Simulation summary

r2SCAN gives Ce₄RuPt₃ [Pmm2, no. 25] a magnetization of 0.19 T and an electron spin polarisation at εF of 57 %.
r2SCAN gives Ti₂In₅ [P4/mbm, no. 127] a G of 49.6 GPa, a Young's modulus of 123 GPa, a Poisson ratio (ν) of 0.24, a D_calc of 7.37 g/cm^3, a bulk modulus of elasticity of 79.5 GPa and an A^U of 0.06.
r2SCAN predicts that Ti₄Ir₂N [Fd3̄m, no. 227] has a shortest Ti–N bond length of 2.15 Å and a shortest Ti–Ir bond length of 2.55 Å.
r2SCAN gives YCoRuB₂ [I4̄m2, no. 119] a CIELAB lightness of 71, a CIELAB a* of -1, a yellowness (b*) of 4 and a metric chroma C*ab of 4.
r2SCAN predicts that PdPt4 [Immm] has an optical dielectric constant (real part, 633 nm) of -25 and an ε2 at 633 nm of 23.
r2SCAN predicts that NiRhPdPt [I4̄m2, no. 119] has a principal EFG component Vzz at the Ni site of -1.27 ×10²¹ V/m², an asymmetry parameter of the electric field gradient at Ni of 0.00, a Ni quadrupolar coupling constant CQ (absolute value) of 4.96 MHz, a max. NQR freq. (Ni) of 2.48 MHz, a principal EFG component Vzz at the Rh site of -1.97 ×10²¹ V/m² and an asymmetry parameter of the electric field gradient at Rh of 0.00.
r2SCAN predicts that Y₂Rh₃CuGa₄ [P4̄m2, no. 115] has a volume per atom of 17.5 Å3/atom.
r2SCAN+rVV10 shifted to the HSE06 gap predicts that Cs2Sc2TiS6 [C2/m] has a calculated onset energy in excess of the band gap Eg of 0.37 eV, an energy at which direct absorption first reaches 10 per micrometre of 2.43 eV, an α at 589 nm (direct transitions only) of 0.00 per μm and an ideal solar cell efficiency η (thickness L = 0.5 μm, direct absorption) of 13.0 %.
r2SCAN gives VWNi₆ [Pmm2, no. 25] (remark: metallic, and in good metals electrons carry most of the heat) a K/G of 2.57, a speed of sound (longitudinal) of 5.97 km s⁻¹, a sound velocity vT (shear mode) of 3.02 km s⁻¹, an average sound velocity of 3.39 km s⁻¹, a Debye temperature of 450 K and a lower limit of lattice thermal conductivity of 1.3 W/m·K.
r2SCAN gives AuTi4S8 [F-43m] a shortest Au–S bond length of 2.39 Å and a shortest Ti–S bond length of 2.42 Å.
r2SCAN gives LaGdTl₆ [P4/mmm, no. 123] a principal EFG component Vzz at the La site of 1.36 ×10²¹ V/m², an asymmetry parameter of the electric field gradient at La of 0.00, a La quadrupolar coupling constant CQ (absolute value) of 6.78 MHz, a max. NQR freq. (La) of 1.45 MHz, a principal EFG component Vzz at the Gd site of -1.74 ×10²¹ V/m² and an asymmetry parameter of the electric field gradient at Gd of 0.00.
r2SCAN gives TiCuGeSi [P4/nmm, no. 129] a stiffness coefficient c11 of 230 GPa, a stiffness coefficient c12 of 96.0 GPa, a stiffness coefficient c13 of 84.7 GPa, a stiffness coefficient c33 of 201 GPa, a stiffness coefficient c44 of 102 GPa and a stiffness coefficient c66 of 106 GPa.